First-principles data

Y$_{3}$ZnGa$_{12}$ [P4/mmm, No. 123]
functional: r2SCAN
computed bandgap energy: 0.0 eV

Zn$_{3}$BeSe$_{4}$ [P$\bar{4}$3m, No. 215]
functional: HSE06
computed minimum direct band gap: 2.99 eV
computed E$_{gap}$ with SO coupling: 2.85 eV
computed minimum direct band gap with spin-orbit coupling: 2.85 eV

Fe$_{5}$SiC [Cmc2$_{1}$, No. 36]
functional: r2SCAN
average volume per atom: 10 A^3/atom

LiP$_{5}$ [Pna2$_{1}$, No. 33]
functional: r2SCAN
stiffness coefficient c$_{11}$: 85.9 GPa
stiffness coefficient c$_{12}$: 19.8 GPa
stiffness coefficient c$_{13}$: 16.7 GPa
stiffness coefficient c$_{22}$: 56.1 GPa
stiffness coefficient c$_{23}$: 9.5 GPa
stiffness coefficient c$_{33}$: 144 GPa